r²SCAN run on KLaCo4Ge2As2 (P4/mmm) finished: density = 6.22 g/cm³, energy above competing phases = 98 meV/atom, cohesive energy = 4.15 eV/atom, states at Fermi level = 0.44 per eV per atom
r²SCAN+rVV10 run on NaMgSb (F-43m) finished: density = 3.40 g/cm³, energy above competing phases = 68 meV/atom, cohesive energy = 2.49 eV/atom
r²SCAN run on Cu2PdPtO4 (Pnnm) finished: density = 8.76 g/cm³, energy above competing phases = -5 meV/atom, cohesive energy = 4.31 eV/atom
r²SCAN run on Ga2GeO5 (C2/c) finished: density = 6.20 g/cm³, energy above competing phases = 27 meV/atom, cohesive energy = 4.89 eV/atom [experiment: Ga2GeO5 (Pnnm): density 4.98 g/cm³]
r²SCAN run on Cs8Zr4Ti6Ge6O35Te (P1) finished: density = 4.42 g/cm³, energy above competing phases = 42 meV/atom, cohesive energy = 5.69 eV/atom
r²SCAN run on AgReN2 (P-6m2) finished: density = 11.39 g/cm³, energy above competing phases = -11 meV/atom, cohesive energy = 5.00 eV/atom
r²SCAN+rVV10 run on Zr5TlB8Bi (P3m1) finished: density = 7.92 g/cm³, energy above competing phases = 65 meV/atom, cohesive energy = 6.55 eV/atom, states at Fermi level = 0.13 per eV per atom
r²SCAN+rVV10 run on Be13Se15 (Pmmn) finished: density = 4.35 g/cm³, energy above competing phases = 34 meV/atom, cohesive energy = 4.09 eV/atom
r²SCAN run on Zr8ON8 (R3m) finished: density = 6.92 g/cm³, energy above competing phases = 71 meV/atom, cohesive energy = 7.11 eV/atom, states at Fermi level = 0.18 per eV per atom
r²SCAN run on Ag4Au4In (C2/m) finished: density = 13.82 g/cm³, energy above competing phases = 35 meV/atom, cohesive energy = 3.15 eV/atom, states at Fermi level = 0.27 per eV per atom
GGA-PBEsol run on YbAl3 (Pm-3m) finished: density = 5.78 g/cm³, states at Fermi level = 0.47 per eV per atom [experiment: density 5.683 g/cm³ (X-ray density)]
r²SCAN run on TlTiSbO6 (P312) finished: density = 7.07 g/cm³, energy above competing phases = 31 meV/atom, cohesive energy = 4.84 eV/atom
r²SCAN+rVV10 run on skutterudite Sn3Ir2Se3 (R-3) finished: density = 8.95 g/cm³, energy above competing phases = -58 meV/atom, cohesive energy = 4.74 eV/atom [experiment: density 9.054 g/cm³ (rhombohedral, calculated from X-ray cell)]
r²SCAN run on LaSn (Cmcm) finished: density = 6.62 g/cm³, cohesive energy = 4.52 eV/atom, states at Fermi level = 0.724 per eV per atom
r²SCAN run on NaRhPtSi (Cmcm) finished: density = 8.22 g/cm³, energy above competing phases = 47 meV/atom, cohesive energy = 4.84 eV/atom, states at Fermi level = 0.18 per eV per atom
r²SCAN+D4 run on Li3Zr2Ir4Te12 (P2/m) finished: density = 8.16 g/cm³, energy above competing phases = 48 meV/atom, states at Fermi level = 0.38 per eV per atom